bixbyite In2O3 (Ia-3), Zn on In's site next to Zn on In's site, charge -1, spin 1/2, on the In site with 6 O at a mean 2.18 Å and the In site with 6 O at a mean 2.19 Å, about C1 symmetry, nucleus: In with 6 O at 2.14 to 2.21 Å, 3.97 Å from the atom with the most spin by HSE (remark: this charge is never the stable one; the isotropic part lacks core polarization) => principal ¹¹⁵In hyperfine value (smallest in size) -41.8 MHz, principal ¹¹⁵In hyperfine value (middle in size) -44.7 MHz, principal ¹¹⁵In hyperfine value (largest in size) -45.2 MHz
CH2NC(CH3)NCH adsorbed on Al/Ru-terminated RuAl(110) by rev-vdW-DF2 (remark: some starts fell apart, so it may be short-lived) => shortest bond from adsorbate C to surface Ru 2.06 Å, shortest bond from adsorbate N to surface Al 1.91 Å, shortest bond from adsorbate N to surface Ru 2.12 Å, longest C-N bond length within the adsorbate 1.46 Å, C-C bond length within the adsorbate 1.50 Å
initial intermediate of water attack on the Ge-O bond in Ge(OGeH3)2(OH)-OGeH3, a cluster model for GeO2, in aqueous solution, 3 further explicit waters, in pure water, associative path; at this point: adduct by B3LYP-D4/C-PCM => Ge-O distance (bond to the leaving group) 1.795 Å
an N dangling bond (backed by two Si) with added H near the interface of Si3N4 on the polar faces of GaN, 4.6 Å into the amorphous Si3N4 from interface 2, the N face, (000-1), of GaN against Si3N4 by HSE (remark: one site in one model; a lower structure may be missing; not checked against measurements) => binding energy (positive if bound) relative to a free H atom (Fermi level at mid-gap of GaN) 4.47 eV, binding energy (positive if bound) relative to a free H atom (Fermi level at the CBM of GaN) 2.86 eV
reaction Al(CH3CH(CH2)CH3)(Me-amd)* → Al(Me-amd)* + CH3CH(CH2)CH3* on Al/Cu-terminated η2-CuAl(001) (axes b < c < a), Me-amd: N,N'-dimethylacetamidinate by rev-vdW-DF2 (remark: this method puts whole depositions too far uphill) => reaction energy (each species adsorbed separately) 0.60 eV
dissociation of adsorbed Ni(CO)4 into adsorbed Ni(CO)3 and CO on the Al-terminated Ni2Al3(10-11) surface by harmonic transition-state theory on RPBE//rev-vdW-DF2 => log10 of the forward rate constant in s⁻¹ (200 °C) 9.9, log10 of the forward rate constant in s⁻¹ (300 °C) 10.3, log10 of the forward rate constant in s⁻¹ (400 °C) 10.6, log10 of the reaction probability per collision from the gas (300 °C) -5.7
Rh (elemental rhodium) (Fm-3m), (3 3 -1) free surface, stepped surface with (110) terraces, unreconstructed by RPBE on rescaled PBEsol geometries (remark: not checked against measurements) => surface energy 2.1 J/m2
a-In–Ga–Zn–O with cation ratio In:Ga:Zn = 1:3:6, O atom (bonded to 2 Ga and 1 Zn at 1.84 to 1.99 Å), pristine structure from quench run 8 by r²SCAN (remark: such values missed their lab check; a learned potential made the glass) => quadrupole coupling C_Q of ¹⁷O 5.28 MHz, field-gradient asymmetry η 0.44
bare amorphous InGaZnO4, band of the symmetric C-H stretch of CH3 bonded to Al (the lower in wavenumber of 2 such; one mode per cell) at the reacting site before the step AlMe2* → AlMe* + Me* (earlier: AlMe3 monomer dissociates at its bond to Me), 1.2 nm² cell by GGA-PBEsol (remark: one small patch, and a learned potential made the glass) => mean length of the stretching bonds 1.110 Å
NiSi (nickel monosilicide) (Pnma), one extra Si atom, Ni-site kick-out, with the displaced Ni kept in the cell by r2SCAN + dilute-defect thermodynamics (remark: not checked against measurements) => effective formation energy at low temperature (stoichiometric crystal) 3.05 eV
monoclinic HfO2(-111) surface, hydroxylated to 2.3 terminal OH nm⁻² and 2.3 bridging OH nm⁻², with 2.3 H2O nm⁻², reaction O-H* + AlMe3 → O-AlMe2* + CH4 (first ligand exchange), surface supercell of 1.31 nm² by r2SCAN+rVV10 (remark: this method missed its lab check on barriers; other bonds change too) => activation barrier (from the adsorbed state) 0.52 eV
amorphous ternary oxide containing indium and gallium in a mole ratio of 1 to 1, O atom (neighbours Ga at 1.85 Å (which has 4 O), In at 2.15 Å (5 O), In at 2.22 Å (6 O), In at 2.23 Å (5 O); 1.47 Å from the defect) at an O vacancy (charge +2; the missing O was bonded to 3 In and 1 Ga; nearest metals In at 2.0 Å, In at 2.1 Å, Ga at 2.3 Å, In at 2.5 Å and Ga at 3.3 Å), broadening of 1 eV, energy axis shifted so the ZnO peak matches experiment by LAK with a full core hole on r2SCAN geometries (remark: not checked against measurements; a learned potential made the glass) => peak cross-section of the O K-edge absorption (1st of 3 peaks) 1.15 Mb, peak cross-section of the O K-edge absorption (2nd of 3 peaks) 0.80 Mb, peak cross-section of the O K-edge absorption (3rd of 3 peaks) 0.55 Mb
HNMe2 adsorbed on fluorinated α-Al2O3(1-102), with 8.2 terminal F and 8.2 bridging F per nm², associative (non-dissociative) adsorption at 0.82 nm⁻² by ωB97M-V//r2SCAN+rVV10 (remark: not checked against measurements; the surface is metastable, as it has a lower form; a bond of the surface opens) => adsorption energy (negative if bound) -2.28 eV
the aqueous oxidation of the Si-H bond of Si(OSiH3)3-H (a cluster model of silicon's native oxide) by H2SO5, 3 further explicit waters, etchant at 1 mol/L, its parts already together, multistep oxidation by LC-ωPBE-D3(BJ)/SMD//B3LYP-D4 (remark: this method missed its lab check; the change with temperature is unreliable) => log10 of the Eyring rate per bond in s⁻¹ (80 °C, 1 mol/L of preassociated etchant) -8.9, log10 of the Eyring rate per bond in s⁻¹ (130 °C, 1 mol/L of preassociated etchant) -7.5
hydrogen-terminated germanium (110) with one Ge-H bond per top-layer atom, etch step (*Ge)(*GeH)2GeH + N2O(g) → (*GeH)2GeH-O-*Ge + N2(g) (N2O inserting O into the Ge-Ge back bond), in-plane cell area of 1.36 nm² by transition-state theory on r2SCAN+rVV10 (remark: this method missed its lab check on barriers) => log10 of the rate of crossing the barrier in s⁻¹ (from the gas at 1 Torr, per free site, 25 °C) -32.5, log10 of the rate of crossing the barrier in s⁻¹ (from the gas at 1 Torr, per free site, 250 °C) -17.0, log10 of the rate of crossing the barrier in s⁻¹ (from the gas at 1 Torr, per free site, 600 °C) -8.6, log10 of the rate constant of crossing the barrier in s⁻¹ (from the adsorbed state, 25 °C) -25.2
amorphous In-Ga-Zn oxide (In:Ga:Zn = 2:1:1), Ga atom (bonded to 4 O; 3.97 Å from the defect) at interstitial H (charge +1; as a hydroxyl; nearest metals Ga at 2.3 Å, In at 2.6 Å, In at 2.8 Å, Ga at 3.1 Å and In at 3.2 Å) by HSE06 on r2SCAN geometries (remark: such values missed their lab check; a learned potential made the glass; includes a lasting rearrangement of the glass) => quadrupole coupling C_Q of ⁷¹Ga 22.3 MHz